First-principles data

B3LYP-D4/C-PCM predicts that Si-Si bond cleavage in Si(SiH$_{3}$)$_{2}$(OH)-SiH$_{3}$ (a cluster model of silicon) by HF in aqueous solution (no further explicit waters, etchant at 1 mol/L, direct path with no adduct) (remark: this method missed its lab check) has a G(top) − G(bottom) at 25 °C for the two points that set the ωB97M-V barrier of 161.2 kJ mol⁻¹.